DFT results

According to r2SCAN+SOC, RuO2 (ruthenium oxide) (P42/mnm, no. 136) (+1.5% strain applied along the [100] axis) has a mean density of states in a window of roughly ±0.2 eV centred on E_F of 0.508 states/eV per atom, an energy difference ΔE with respect to the unstrained lattice of 0.727 meV/atom and a σ_uniaxial (tensile > 0) of 1.558 GPa.
According to r2SCAN+rVV10, HfZrSe3Te (P3m1) (-1% biaxial strain in the (0001) plane) has a mean density of states in a window of roughly ±0.2 eV centred on E_F of 0.158 states/eV per atom, an energy difference ΔE with respect to the unstrained lattice of 2.249 meV/atom and a direction-averaged in-plane stress σ_ip (positive for tension) of -1.286 GPa.